Calculated properties

Ca2(SO4)(OH)2 (space group C2/c)
functional: r²SCAN
electrons per atom (filled shells, H 1s): 0.3
band centre from the valence band top (filled shells, H 1s): -4.21 eV
electrons per atom (filled shells, S 3p): 1.2
band centre from the valence band top (filled shells, S 3p): -6.09 eV
electrons per atom (filled shells, O 2p): 5.1
band centre from the valence band top (filled shells, O 2p): -2.21 eV

MgPd2Bi (space group Fm-3m)
functional: r²SCAN
electrons per atom (filled shells, Pd 4d): 9.5
band centre from the Fermi level (filled shells, Pd 4d): -3.04 eV
electrons per atom (filled shells, Bi 6s): 1.8
band centre from the Fermi level (filled shells, Bi 6s): -11.28 eV
electrons per atom (filled shells, Bi 6p): 3.6
band centre from the Fermi level (filled shells, Bi 6p): -3.94 eV